Simulation summary

When GaAs (F-43m) with Zr on 3.12% of the Ga sites (6.9×10²⁰ cm⁻³) (periodic array of neutral dopants, at the undoped r2SCAN lattice, no spin-orbit coupling) is calculated with LAK on r²SCAN geometries (remark: not checked against measurements), the calculated band center of the majority-spin Zr d states within the gap relative to E_VBM is 1.31 eV, the calculated lower edge of the majority-spin in-gap Zr d band relative to the VBM is 1.23 eV, the calculated upper edge of the majority-spin zirconium d level in the band gap above the valence-band maximum is 1.41 eV, the occupation of the Zr d level in the gap, majority spin is 50 % and the share on Zr of the majority-spin Zr d level in the gap is 70 %.